DFT results

formula & case & theory & remark & result \\
\hline
silicon at the Σ7 (321)[$\bar{1}$11] symmetric tilt grain boundary in fcc iridium & substituting for Ir 0.5 Å from the boundary plane, one solute atom per 0.83 nm² & r²SCAN & this method missed its lab check & solute binding energy relative to a substitutional site in bulk Ir, negative if bound -0.91 eV \\
Ti at the Ir(111)/α-quartz SiO$_2$(0001) coincidence interface with O-terminated SiO$_2$ & substituting on the most open Ir site, one solute atom per 0.83 nm², matched at 13:4 surface cells, rotated by 13.9°, SiO2 strained by -0.4% and -0.4% & r²SCAN & not checked against measurements; an idealized interface, with no sites tried inside the SiO2; the partner has distorted & solute binding energy relative to a substitutional site in bulk Ir, negative if bound -0.27 eV \\
interfacial S in the Ir(111)/Ta-TaN(0001) coincidence interface (Ta-terminated TaN, WC structure type) & substituting for Ir 0.5 Å from the interface plane, one solute atom per 1.02 nm², matched at 16:13 surface cells, rotated by 13.9°, TaN strained by 2.7% and 2.7% & r²SCAN & not checked against measurements; an idealized interface, with no sites tried inside the TaN & solute binding energy relative to a substitutional site in bulk Ir, negative if bound -0.85 eV \\
tantalum at the coincidence-lattice interface of iridium (111) with the titanium-terminated (111) face of TiN & one solute atom per 1.02 nm², matched at 16:13 surface cells, rotated by 13.9°, TiN strained by 0.8% and 0.8% & PBEsol & not checked against measurements; an idealized interface, with no sites tried inside the TiN & impurity segregation energy from substitutional solution in bulk iridium, energetically most favourable site (negative if bound) 0.13 eV \\